Computed values

At the r2SCAN+rVV10//rev-vdW-DF2 level, solid Ni(thd)2(C7H18N2) (C7H18N2 has SMILES CN(C)CCCN(C)C) (molecular crystal, P21/c, Z = 4 (primitive cell), ordered model of the disordered structure) (remark: the same calculation in rev-vdW-DF2 missed its lab check on differences between like compounds) shows a static sublimation energy (no vibrations) of 155.4 kJ/mol and a sublimation enthalpy at 298 K (estimated as the static energy minus 2RT) of 150.5 kJ/mol.
According to r2SCAN-D4//rev-vdW-DF2, solid Os(C17H29)(CO)2H (C17H29 has SMILES CC(C)c1c[c-](C(C)C)c(C(C)C)c1C(C)C) (molecular crystal, SG C2/c, 4 f.u./primitive cell, hypothetical packing from the Ru analog, disordered structure modeled as ordered) (remark: the same calculation in rev-vdW-DF2 missed its lab check on differences between like compounds) has a static sublimation energy (no vibrations) of 108.4 kJ/mol, a sublimation enthalpy at 298 K of 103.7 kJ/mol and a D4 dispersion part of the static sublimation energy of 72.5 kJ/mol.
According to r2SCAN-D4//rev-vdW-DF2, solid Cu(C14H20O2)2 (C14H20O2 has SMILES CC(C)(C)C1=CC=C(C(C)(C)C)C(=O)C1=O) (molecular crystal, sp. gr. P21/c, Z(primitive) = 2) (remark: the same calculation in rev-vdW-DF2 missed its lab check on differences between like compounds) has a static sublimation energy (no vibrations) of 152.6 kJ/mol, a sublimation enthalpy at 298 K (estimated as the static energy minus 2RT) of 147.7 kJ/mol and a D4 dispersion part of the static sublimation energy of 109.0 kJ/mol.
According to r2SCAN+rVV10//rev-vdW-DF2, the sublimation 1/2 In2(C2H6NO)2(Et)4(s) → InC6H16NO(g) (C2H6NO has SMILES NCC[O-]) (molecular crystal, space group P21/c, 2 formula units per primitive cell, hypothetical packing copied from the Al analogue) (remark: the same calculation in rev-vdW-DF2 missed its lab check on differences between like compounds) has a static sublimation energy (no vibrations) of 145.4 kJ/mol and a sublimation enthalpy at 298 K of 141.3 kJ/mol.
According to rev-vdW-DF2, the sublimation Al2(C4H11OSi)2(CH2SiMe3)4(s) → Al2(C4H11OSi)2(CH2SiMe3)4(g) (C4H11OSi has SMILES C[Si](C)(C)C[O-], CH2SiMe3 has SMILES C[Si](C)(C)[CH2-]) (molecular solid, P-1, 2 f.u. per primitive cell, assumed isostructural with the gallium analogue) (remark: this method missed its lab check on differences between like compounds; this functional's sublimation energies depend on the pseudopotentials) has a static sublimation energy (no vibrations) of 170.3 kJ/mol, a sublimation enthalpy at 298 K of 166.9 kJ/mol, an energy to separate the crystal into unrelaxed molecules of 178.6 kJ/mol and an energy change of a free molecule on relaxing from its shape in the crystal of -8.4 kJ/mol.
According to rev-vdW-DF2, the sublimation Zn2(C6H19N4Si)2(hmds)2(s) → Zn2(C6H19N4Si)2(hmds)2(g) (C6H19N4Si has SMILES CN(C)[Si]([NH-])(N(C)C)N(C)C) (molecular crystal, sp. gr. P21/c, Z(primitive) = 2) (remark: this method missed its lab check on differences between like compounds; this functional's sublimation energies depend on the pseudopotentials) has a static sublimation energy (no vibrations) of 193.3 kJ/mol, a sublimation enthalpy at 298 K (estimated as the static energy minus 2RT) of 188.4 kJ/mol, an energy to separate the crystal into unrelaxed molecules of 203.7 kJ/mol and an energy change of a free molecule on relaxing from its shape in the crystal of -10.3 kJ/mol.
According to r2SCAN-D4//rev-vdW-DF2, solid Mn(C17H23)2 (C17H23 has SMILES CC(C)(C)c1c[c-](C(C)(C)C)c2ccccc12) (molecular crystal, space group P21/c, 4 formula units per primitive cell) (remark: the same calculation in rev-vdW-DF2 missed its lab check on differences between like compounds) has a static sublimation energy (no vibrations) of 141.1 kJ/mol, a sublimation enthalpy at 298 K (estimated as the static energy minus 2RT) of 136.2 kJ/mol and a D4 dispersion part of the static sublimation energy of 105.9 kJ/mol.
At the r2SCAN-D4//rev-vdW-DF2 level, the sublimation La2(C5H4Me)4(OiPr)2(s) → La2(C5H4Me)4(OiPr)2(g) (molecular solid, P21/c, 2 f.u. per primitive cell, assumed isostructural with the yttrium analogue) (remark: the same calculation in rev-vdW-DF2 missed its lab check on differences between like compounds) shows a static sublimation energy (no vibrations) of 152.1 kJ/mol, a sublimation enthalpy at 298 K (estimated as the static energy minus 2RT) of 147.2 kJ/mol and a D4 dispersion part of the static sublimation energy of 95.7 kJ/mol.
According to PBE0-D4//rev-vdW-DF2, the vaporization of solid BiF5 to BiF5(g) (chain structure, space group I4/m, 1 formula unit per primitive cell) (remark: the same calculation in rev-vdW-DF2 missed its lab check on differences between like compounds; the crystal's bond lengths may be wrong, to judge by measurements) has a static sublimation energy (no vibrations) of 106.5 kJ/mol, a sublimation enthalpy at 298 K of 101.8 kJ/mol and a D4 dispersion part of the static sublimation energy of 53.8 kJ/mol.
According to rev-vdW-DF2, the solid-to-gas transition 2 CdBr2 → Cd2Br4 (layered, space group P63mc, Z = 2 per primitive cell) (remark: this method missed its lab check on differences between like compounds; this functional's sublimation energies depend on the pseudopotentials) has a static sublimation energy (no vibrations) of 229.5 kJ/mol and a sublimation enthalpy at 298 K of 224.7 kJ/mol.
At the PBE0-D4//rev-vdW-DF2 level, the sublimation Al2(C8H18As)2(Et)4(s) → Al2(C8H18As)2(Et)4(g) (C8H18As has SMILES CC(C)(C)[As-]C(C)(C)C) (molecular crystal, space group P2/c, 2 formula units per primitive cell, hypothetical packing copied from the In analogue) (remark: the same calculation in rev-vdW-DF2 missed its lab check on differences between like compounds) shows a static sublimation energy (no vibrations) of 122.2 kJ/mol, a sublimation enthalpy at 298 K (estimated as the static energy minus 2RT) of 117.2 kJ/mol and a D4 dispersion part of the static sublimation energy of 150.0 kJ/mol.
At the rev-vdW-DF2 level, the sublimation 1/2 Al2(C9H14N2)2(Me)2(s) → AlC10H17N2(g) (C9H14N2 has SMILES CC(C)(C)[N-]Cc1ccc[n-]1) (molecular crystal, sp. gr. P21/c, Z(primitive) = 4) (remark: this method missed its lab check on differences between like compounds; this functional's sublimation energies depend on the pseudopotentials) shows a static sublimation energy (no vibrations) of 192.7 kJ/mol and a sublimation enthalpy at 298 K (estimated as the static energy minus 2RT) of 187.7 kJ/mol.
At the rev-vdW-DF2 level, the sublimation 1/2 Mn2(C9H20N3)2(hmds)2(s) → MnC15H38N4Si2(g) (C9H20N3 has SMILES CCN(CC)C(=[N-])N(CC)CC) (molecular crystal, sp. gr. P-1, Z(primitive) = 2) (remark: this method missed its lab check on differences between like compounds; the crystal's bond lengths may be wrong, to judge by measurements; this functional's sublimation energies depend on the pseudopotentials) shows a static sublimation energy (no vibrations) of 221.0 kJ/mol and a sublimation enthalpy at 298 K (estimated as the static energy minus 2RT) of 216.0 kJ/mol.
At the r2SCAN-D4//rev-vdW-DF2 level, solid W(C9H14Si)2 (C9H14Si has SMILES C[Si](C)(C)c1ccccc1) (molecular crystal, P212121 symmetry, 4 formula units per primitive cell, putative structure isotypic with the Cr analogue) (remark: the same calculation in rev-vdW-DF2 missed its lab check on differences between like compounds) shows a static sublimation energy (no vibrations) of 115.1 kJ/mol, a sublimation enthalpy at 298 K (estimated as the static energy minus 2RT) of 110.1 kJ/mol and a D4 dispersion part of the static sublimation energy of 82.0 kJ/mol.
According to r2SCAN-D4//rev-vdW-DF2, the sublimation 1/2 Al2(C7H16NO)2(tBu)4(s) → AlC15H34NO(g) (C7H16NO has SMILES CC(C)(C)NCCC[O-]) (molecular crystal, SG C2/c, 4 f.u./primitive cell, hypothetical packing from the Ga analog, disordered structure modeled as ordered) (remark: the same calculation in rev-vdW-DF2 missed its lab check on differences between like compounds) has a static sublimation energy (no vibrations) of 117.1 kJ/mol and a sublimation enthalpy at 298 K (estimated as the static energy minus 2RT) of 112.1 kJ/mol.